Calculated properties

[HISS] O vacancy with extra NH, near the a-HfO2/a-In2O3 interface, 1.0 Å from interface 1 on the amorphous HfO2 side (remark: one site in one model; the passivant doesn't stay bonded at the defect; the same calculation in HSE06 missed its lab check): (+1/0) charge transition level above the a-In2O3 VBM = 2.33 eV